Calculations on monoclinic BaTiO₃ (P2₁/m) with HSE yield a computed smallest direct gap of 5.766 eV. Measurements on BaTiO3 (P4mm) find a smallest direct gap of 3.05 eV (298 K, optical absorption).
With MS2, we obtain for NaSrCO3F (P-6m2) a computed band gap of 3.9 eV.
With SevenNet-0 (machine-learned potential), we obtain for ZrV2NbN4 (P4/mmm) (remark: not the ground state) an elastic constant C44 of 20.44 GPa, a Poisson's ratio (Hill average) of 0.423, a longitudinal speed of sound in a polycrystal of 7.731 km/s, a transverse speed of sound in a polycrystal of 2.818 km/s and an elastic Debye temperature of 436.3 K.
Calculations on rhombohedral Ta₂Fe₃Mn (R3̄m) with PBEsol+SOC yield a density of states within about 0.2 eV of the Fermi level of 1.254 states/eV per atom, a largest spin moment on one atom of 1.657 μB and a largest orbital moment on one atom, in size of 0.073 μB.
With GW (G₀W₀@HSE06), we obtain for monoclinic ordered Mg₀.₂₅Zn₀.₇₅Se (Pm) a computed smallest direct gap of 3.225 eV.
With LDA, we obtain for cubic RbLuRuH₆ (F4̄3m) a mean electron mass of 0.78 electron masses.
With r²SCAN, we obtain for rhombohedral MgGa₂TiO₆ (R3) (same cell size and shape as MgAl₂TiO₆) a lowest optical phonon at the zone centre (negative if imaginary) of 184.8 cm⁻¹.
Calculations on Li5PS (P4/mmm) with GGA-PBEsol yield a lowest optical phonon at the zone centre (negative if imaginary) of 166.3 cm⁻¹, a mean electronic relative permittivity of 5.836, a mean lattice thermal conductivity at 300 K of 3.815 W/(m K), a lattice thermal conductivity across the c axis at 300 K of 3.736 W/(m K), a lattice thermal conductivity along the c axis at 300 K of 3.975 W/(m K) and a mean lattice thermal conductivity at 300 K with a single isotope of each element of 3.860 W/(m K).